Formula  Space group  Theory  Cell volume per atom [Å3/atom]
magnesium orthovanadate (Mg3V2O8)  R-3m  r2SCAN+rVV10  10.8